First-principles data

PBE+U predicts that Cs2Co2O3 (Pnma) has a mean atomic volume of 23.1 A^3/atom.
PBE gives trigonal ordered Sc₀.₅In₀.₂₅Ga₀.₂₅N (P3m1) (at the lattice parameters of Sc₂InAlN₄) a theoretical lowest direct bandgap of 1.396 eV.
PBEsol gives cubic iron cobalt germanide FeCo₂Ge (Fm-3m) (at the lattice parameters of FeCo₂In) (remark: doubtful) a DOS near E_F (about ±0.2 eV) of 0.533 states/eV per atom and a spin polarisation near the Fermi level of -24.84 %.
PBE+U gives NaCoTiO4 (Pnma) a maximum spin magnetic moment on a single atom of 0.000 μ_B.